First-principles data

Crystal, Symmetry, System, Functional, Remark, Result
(11-20)-oriented La2ZnVO6 surface, R-3, 11.1 Å thick film, hybrid DFT (HSE06), -, electron affinity χ 3.2 eV
(100)-oriented Co4Pt3 surface, I4/mmm, 6.6 Å thick film, MACE-MPA-0 (machine-learned potential), -, surface energy γ 2.1 J m-2
Ba4SrCa2, R-3m, -, DFT (LDA), doubtful: it includes the strain energy of another functional's geometry, ΔH_f 0.1 eV/atom
Sn3Ge2SiN8, R3m, "carbon-on-nitrogen substitution (CN) (site 1 of 4), 1-in-32 replacement", hybrid DFT (HSE06), doubtful: it includes the strain energy of another functional's geometry, substitution energy E_sub 3.8 eV
CrAlF6, R-3, "(11-20) surface, 9.9 Å film", DFT (LDA), -, electron affinity χ 7.1 eV
Fe4CoNiSn6, Immm, -, optB88-vdW, doubtful: it includes the strain energy of another functional's geometry, ΔH_f 0.1 eV/atom
Mg2Ge2PSb3, C2, -, PBEsol+D3, -, cell volume per atom 28 A^3/atom
Rh3Co4, R3m, -, DFT-PBEsol, -, density of electronic states g(E) within roughly 0.4 eV on either side of the Fermi level 1.337 states/eV per atom; spin polarisation near the Fermi level -24.97 %; max. atomic spin moment m_s 1.786 μ_B
LaYBi, P4/nmm, "neutral lanthanum vacancy defect (VLa), 24-site supercell", DFT (r2SCAN), -, density of electronic states g(E) within roughly 0.4 eV on either side of the Fermi level 0.961 states/eV per atom
NbCuAl, I4mm, -, DFT-PBEsol, -, C13 127.2 GPa; C33 210.6 GPa; C44 128.2 GPa; Poisson's ratio (Voigt–Reuss–Hill average) 0.292; v_L (polycrystal) 6.143 km s⁻¹; S-wave velocity of the polycrystalline material 3.330 km s⁻¹
Cd3Se2Te, Cc, -, hybrid DFT (HSE06), -, computed smallest valence-to-conduction band gap at the same k-point 1.432 eV
Hf13Re2Te10, C2/m, mid pair, DFT (LDA), -, density of electronic states g(E) within roughly 0.4 eV on either side of the Fermi level 0.478 states/eV per atom
(110)-oriented RhNiZn2 surface, Fm-3m, 4.1 Å thick film, DFT (r2SCAN), -, average nearest-neighbor distance ⟨d_NN⟩ 2.513 Å; separation of the film's two opposite outermost atomic planes 2.484 Å; smallest interatomic separation 2.511 Å
Hf3ZrC4, Pm-3m, -, DFT (r2SCAN), -, density of electronic states g(E) within roughly 0.4 eV on either side of the Fermi level 0.125 states/eV per atom
NaCd2InS4, I-42m, -, r²SCAN+SOC, -, average electron effective mass 0.21 m_0
TaZn3, P-6m2, -, hybrid DFT (HSE06), -, computed E_g 0.0 eV